Computed values

Formula & Space group & System & Theory & Remark & Result \\
\hline
FeRu$_3$Al$_2$ intermetallic & P$\bar{3}$m1, No. 164 & - & r²SCAN & - & incompressibility 227 GPa \\
HfV$_2$O$_5$ (hafnium vanadium oxide) & Cmc2$_1$, No. 36 & - & r²SCAN+U & - & net magnetic moment μ 0.00 μ_B/atom \\
MgHf2O5 & Cmcm & - & HSE06 & - & theoretical direct gap E$_g$^dir 6.45 eV; theoretical fundamental gap including spin–orbit effects 6.44 eV \\
Zr$_2$Mo$_6$N$_3$ (zirconium molybdenum nitride) & Pmma, No. 51 & - & r²SCAN & - & V/N 13.5 Å3/atom \\
Mn3Be & I4/mmm & - & r²SCAN & - & shear modulus 64 GPa; E-modulus 150 GPa \\
V$_3$Mn$_2$Fe intermetallic & P$\bar{3}$m1, No. 164 & temperature: 300 & Boltzmann equation in r²SCAN & without scattering by electrons or spins; metallic, and in good metals electrons carry most of the heat; the lattice part leaves out scattering by electrons, so may be too high & average lattice thermal conductivity at 300 K from the Boltzmann transport equation with r2SCAN 72.93 W m-1 K-1; smallest principal value of the lattice thermal conductivity tensor at 300 K from the Boltzmann transport equation with r²SCAN 71.89 W m-1 K-1; ratio of maximum to minimum directional lattice thermal conductivity at 300 K from the Boltzmann transport equation with the r2SCAN functional 1.04 \\
MnPd$_8$ intermetallic & P$\bar{1}$, No. 2 & - & r²SCAN & - & net magnetic moment μ 0.76 μ_B/atom \\
Mg$_3$RuO$_5$ (magnesium ruthenium oxide) & Pmma, No. 51 & - & r²SCAN & - & formation energy per atom -2.33 eV atom⁻¹ \\